- tetragonal LaY3Ag2 (No. 123): r2SCAN single-crystal elastic constant C33 62.51 GPa, single-crystal elastic constant C44 29.67 GPa, VRH Poisson's ratio 0.289, longitudinal sound velocity vl (polycrystalline) 3.562 km s⁻¹, aggregate shear-wave velocity VS 1.941 km s⁻¹, Debye temperature ΘD from the average sound velocity 212.7 K
- rhombohedral Co3Ga2Al2 (No. 166): r2SCAN single-crystal elastic constant C33 311.6 GPa, single-crystal elastic constant C44 49.07 GPa, VRH Poisson's ratio 0.298, longitudinal sound velocity vl (polycrystalline) 6.170 km s⁻¹, aggregate shear-wave velocity VS 3.312 km s⁻¹, Debye temperature ΘD from the average sound velocity 472.2 K